Within DFT (LDA), sodium sulfide (Na2S) (space group P63/mmc, No. 194) is found to have an electron effective mass m* of 0.22 mₑ.
CuPt-ordered InGaP2 (space group R3m) was studied in DFT (LDA), where its electron effective mass m* equals 0.08 mₑ. Measurements on InGaP2 (partially ordered, R3m) find an electron mass of 0.08 m_e (film, from linear shift of interface free-electron to acceptor line in GaAs/InGaP2 heterostructure, magneto-photoluminescence).
GeSi2O6 (space group C2, No. 5) was studied in DFT-r2SCAN, where its electron effective mass m* equals 0.52 mₑ.
Within GFN1-xTB (tight binding), SnSi5Ge6 (space group C2) (+2% uniaxial strain along [010]) (remark: doubtful) is found to have an electron effective mass m* of 0.25 mₑ.
Within DFT-PBE, ordered Ge1.5Si1.5N4 (space group Cc, No. 9) (under biaxial strain of +2% in the (100) plane) is found to have an electron effective mass m* of 0.35 mₑ.
Within DFT-r2SCAN, YScInN3 (space group P3m1) (-3% uniaxial strain along [0001], other dimensions held) is found to have an electron effective mass m* of 0.50 mₑ.
ordered Cd0.25Mg0.25Zn0.5Se (space group P-42m, No. 111) (under biaxial strain of +2.4% in the (110) plane) was studied in PBE+D3(BJ), where its electron effective mass m* equals 0.10 mₑ.
Within PBE+SOC, CsAuSe (space group Cmcm) is found to have an electron effective mass m* of 0.41 mₑ.
calcium magnesium nitride (CaMg2N2) (space group P-3m1, No. 164) was studied in DFT-r2SCAN, where its electron effective mass m* equals 0.24 mₑ.
Within DFT-PBEsol, LiF (space group Fm-3m) (+1.6% uniaxial strain along [001]) is found to have an electron effective mass m* of 0.89 mₑ.
scandium tantalate (ScTaO4) (space group P-4m2, No. 115) (under 7.5 GPa) was studied in DFT-PBE (remark: doubtful), where its electron effective mass m* equals 0.66 mₑ.
Within revPBE, a 2D sheet of BiSbSeTe2 is found to have an electron effective mass m* of 0.10 mₑ.
Within WC, chalcopyrite magnesium germanium arsenide is found to have an electron effective mass m* of 0.05 mₑ.
Within DFT-PBEsol, scandium niobate (ScNbO4) (space group P-4m2, No. 115) (under 12 GPa) (remark: doubtful) is found to have an electron effective mass m* of 0.58 mₑ.
NaBiHf2O6 (space group I-42m, No. 121) was studied in DFT-PBEsol, where its electron effective mass m* equals 0.46 mₑ.
ScInSiGeO7 (space group P1, No. 1) (+2.4% biaxial strain in (001), no Poisson relaxation) was studied in r²SCAN+D3(BJ)-ATM, where its electron effective mass m* equals 0.44 mₑ.